| Formula | Space group | Functional | Result |
|---|---|---|---|
| GaAuY2 | P21/m, no. 11 | r2SCAN | width of hyperbolic range 0.00 eV; mean interband ε2 from 800 to 2500 nm 38 |
| h-terbium indate | - | r2SCAN | mean Bader charge (Tb) 2.21 e; mean Bader charge (In) 1.90 e; mean Bader charge (O) -1.37 e |